First-principles data

Crystal, Symmetry, Theory, Result, experiment
calcium hydride iodide, P4/nmm, HSE06, calculated lowest direct bandgap 4.52 eV, -
GePd₂Tb, Pnma, PBE, K0 117 GPa, -
manganese molybdate, I4̄, r²SCAN+U+rVV10, magnetic moment 0.00 μB per atom, -
AlY₂, Pnma, r²SCAN, magnetic moment 0.00 μB per atom, -
AsIO₆, R3̄, r²SCAN+rVV10, ρ 6.03 g/cm3; signed distance to the hull of all other phases (positive above) 111 meV/atom; E_coh per atom 3.28 eV atom⁻¹, -
F₇KSc₂, I4/mmm, r²SCAN, magnetic moment 0.00 μB per atom, -
Ag₂LiPS₄, I4̄2m, HSE06, calculated lowest direct bandgap 2.92 eV, -
VN, P63/mmc, PBE, ρ 6.21 g/cm3; E_coh per atom 6.38 eV atom⁻¹; electronic DOS g(EF) 0.55 per eV per atom, "VN (Fm-3m): density = 6.13 g/cm³ (298 K); VN (NaCl type, Fm-3m): cohesive energy = 6.34 eV per atom"
RhNbO4, I41md, r²SCAN, ρ 6.42 g/cm3; signed distance to the hull of all other phases (positive above) -12 meV/atom; E_coh per atom 5.94 eV atom⁻¹, -
BaMnFe3O7, P21/c, r²SCAN+U, mean atomic volume 13.3 Å³ per atom, -
rutile TiO2, P42/mnm, r²SCAN+U, shear modulus 120 GPa; elastic modulus 308 GPa, "shear modulus = 112.44 GPa (rutile, single crystal, 298 K, Hill average from single-crystal constants, ultrasonic pulse), Young's modulus = 293 GPa (rutile, isotropic average)"
Ca2Pd2In, P4/mbm, r²SCAN, magnetic moment 0.00 μB per atom, -
ThSbTe, I4/mmm, r²SCAN+rVV10, K0 77 GPa, -
Br₄Cl₃Mo₂Rb, C2, r²SCAN+U, largest local moment 2.17 μ_B; magnetization 0.00 T; ferromagnetic stabilization energy relative to the lowest competing magnetic order -33 meV per magnetic atom, -
F₆LiNiRu, P312, HSE06, calculated band gap Eg 2.75 eV, -
Li2PbCl4, I4/mmm, r²SCAN+rVV10, ρ 3.66 g/cm3; E_coh per atom 3.37 eV atom⁻¹, -